{"formula": "PbMnPa2O8", "sg": "Cmmm", "xc": "DFT-r2SCAN", "average electron effective mass [m0]": 2.20}
{"formula": "Zr2Co3Ru", "sg": "P63/mmc, hexagonal", "xc": "DFT-r2SCAN", "bulk modulus [GPa]": 171}
{"formula": "Bi2MgO4", "sg": "P42/mbc, tetragonal", "xc": "DFT-r2SCAN", "average atomic basin volume of bismuth from Bader analysis [Å³]": 24.3, "average atomic basin volume of magnesium from Bader analysis [Å³]": 4.7, "average atomic basin volume of oxygen from Bader analysis [Å³]": 14.9}
{"formula": "Pt3AgGa2", "sg": "P4/mmm", "xc": "DFT-r2SCAN", "5d-projected local density of states at the Fermi level per eV per platinum atom": 0.30, "4d-projected local density of states at the Fermi level per eV per silver atom": 0.057, "4s-projected local density of states at the Fermi level per eV per gallium atom": 0.098, "4p-projected local density of states at the Fermi level per eV per gallium atom": 0.23}